DFT results

With r2SCAN, we obtain for Ru$_6$GdLaC$_2$ [Fm$\bar{3}$m] a bulk modulus of 218 GPa.

With r²SCAN+U, we obtain for MoAlO$_4$ [Cmmm] a bulk modulus of 246 GPa.

Calculations on SnPd$_2$Lu$_2$ [P4/mbm] with r2SCAN yield a bulk modulus of 104 GPa.

With PBE, we obtain for BeOs [Pm$\bar{3}$m] a bulk modulus of 264 GPa.

With r2SCAN, we obtain for CuYP [P6$_3$/mmc] a bulk modulus of 118 GPa.

Calculations on PtIr$_3$YLa [R$\bar{3}$m] with r2SCAN yield a bulk modulus of 191 GPa.

With r2SCAN, we obtain for Ga$_3$CoYGe [I4mm] a bulk modulus of 97 GPa.

With r²SCAN+rVV10, we obtain for Pb2ZrO4 [I4/mmm] a bulk modulus of 57 GPa.

Calculations on LaPdAuSnGe [P4/nmm] with r2SCAN yield a bulk modulus of 98 GPa.

With r2SCAN, we obtain for VB$_4$ [Pnnm] a bulk modulus of 231 GPa.

With r2SCAN, we obtain for BeIr$_4$Gd [Cmmm] a bulk modulus of 222 GPa.

With r2SCAN, we obtain for Al$_4$RhSrSi$_2$ [P4/mmm] (NSP calculation) a bulk modulus of 95 GPa.